* alpha-gadolinium metaborate (010): r²SCAN surface energy 0.66 J/m2
* ordered MgTe0.25Se0.5S0.25 (space group Pmn21): HSE atomic volume 27.0 Å3/atom
* BaSn(AsO4)2 (space group C2/m): r²SCAN net magnetic moment μ 0.00 μB per atom
* germanium disulfide (space group I-42d): HSE net magnetic moment μ 0.00 μB per atom
* Zn8Al15RhO32 (space group R-3m): r2SCANh net magnetic moment μ 0.00 μB per atom
* Hf3Si2 (100) (space group P4/mbm): learned potential, on a structure that it relaxed and DFT didn't MLIP adsorption energy of CO at the MLIP-relaxed geometry, without DFT relaxation -3.00 eV
* FeSb2O6 (space group P42/mnm): r²SCAN equilibrium crystal shape (ECS) elongation 1.1, flatness of the equilibrium crystal habit 1, area-weighted mean surface energy from the Wulff construction 0.88 J/m2, E_f of a 5 nm nanoparticle -1.473 eV atom⁻¹, sphericity of the equilibrium crystal shape 0.93, area fraction of {001} facets in the Wulff shape 16.2 %
* NiIr2 (space group Immm): r²SCAN atomic volume 13.0 Å3/atom